Within r²SCAN, Ag2SiS3 in Cc (uniaxially strained by -2% along [010]) (remark: without LO-TO splitting) is found to have a top zone-centre optical mode of 579 cm-1.